We ran PBEsol on Mg_Ag in YAgAl (P3m1) (1/18 substitution) and found that its D(E) averaged from about 0.4 eV below to about 0.4 eV above EF is 0.628 states/eV per atom.
When the (11-20) surface of SnGe4Se4Te (R3m) (8.0 Å film) is calculated with LAK, the ionization potential (IP) is 4.98 eV.
We ran r²SCAN on Cs2ZnF5 (P4/mmm) (remark: doubtful: the average over energy may be far from the value at the Fermi level itself, and can even change the other way) and found that its D(E) averaged from about 0.4 eV below to about 0.4 eV above EF is 0.530 states/eV per atom.
When WPd12Sn3 (P4/mmm) is calculated with HSE06, the D(E) averaged from about 0.4 eV below to about 0.4 eV above EF is 0.404 states/eV per atom.
We ran HSE06 on a neutral O vacancy in layered antiperovskite Li7O2Br3 (I4/mmm) (24-atom cell) and found that its calculated largest Eg near the Fermi energy is 3.510 eV and its calculated HOMO-LUMO gap is 2.212 eV.
When the (010) face of InGa₃PSb₃ (P1) (10.7 Å thick layer) is calculated with SCAN+rVV10 (remark: doubtful: it includes the strain energy of another functional's geometry), the surface formation energy is 0.58 J m⁻².
We ran BLYP on the (110) face of MgPd₂Ga (Fm3̄m) (6.5 Å thick layer) and found that its D(E) averaged from about 0.2 eV below to about 0.2 eV above EF is 0.428 states/eV per atom.
We ran LDA on a neutral Ni interstitial in NiSn2 (Fm-3m) (24-atom cell) and found that its D(E) averaged from about 0.4 eV below to about 0.4 eV above EF is 0.446 states/eV per atom.